{"compound": "a-InGaZnO4 (low density, 4.75 g/cc)", "system": "O atom (bonded to 1 In and 2 Ga; 2.02 Å from the defect) at an O vacancy (charge +2; the missing O was bonded to 1 In and 2 Ga; nearest metals In at 2.0 Å, Ga at 2.7 Å, Ga at 3.0 Å, Ga at 3.2 Å and Ga at 3.7 Å)", "method": "HSE06 on r²SCAN geometries", "remark": "such values missed their lab check; a learned potential made the glass; includes a lasting rearrangement of the glass", "¹⁷O quadrupolar coupling constant C_Q [MHz]": 5.96}